{"formula": "MnGe2Se4", "sg": "R-3m, #166", "xc": "r²SCAN+rVV10", "shear modulus [GPa]": 23, "Young's modulus [GPa]": 58}
{"formula": "SnV3O9", "sg": "Cc, #9", "xc": "r²SCAN+U", "shear modulus [GPa]": 26, "Young's modulus [GPa]": 63}
{"formula": "V2Cr2C3", "sg": "C2/m, #12", "xc": "r2SCAN", "shear modulus [GPa]": 137, "Young's modulus [GPa]": 334}
{"formula": "Dy2Ho2Ir3", "sg": "I213, #199", "xc": "r2SCAN", "shear modulus [GPa]": 29, "Young's modulus [GPa]": 80}